First-principles data

| Compound | Space group | Case | Functional | Calculated smallest direct gap [eV] |
|---|---|---|---|---|
| CuCaO2 | Cmcm, #63 | (0 0 1) surface plane, 3.8 Å film | r²SCAN | 0.684 |
| HgCaO2 | P63/mmc, #194 | (11-20) surface plane, 5.3 Å film | HISS | 4.316 |
| CdK2GeSe4 | - | slab cut parallel to the (100) plane, about 8 Å thick (on the ordered crystal's own axes), with Te for the outermost Se | HSE | 2.305 |
| Ga2BP3 | Cm, #8 | (0 1 0) surface plane, 10.9 Å film | HSE | 1.616 |
| In3Al2AsSb4 | I-4m2 | (100) surface, 8.9 Å film | LDA (VWN) | 0.483 |
| Sr4SbBr5 | C2/m | - | BEEF-vdW | 1.645 |
| Ga3NPSb | P3m1, #156 | (11-20) surface plane, 5.6 Å film | HSE | 1.079 |
| AlYCO | R-3m, #166 | - | HSEsol | 1.915 |